Computed values

[r²SCAN+U and HSE06] Gd5V2O12 [C2] (remark: signs depend on the cell's orientation): e34 = -0.13 C/m², e36 = 0.06 C/m²
[r2SCAN] cubic cadmium monosulfide [F-43m, cubic] (remark: signs depend on the cell's orientation): e14 = 0.29 C/m²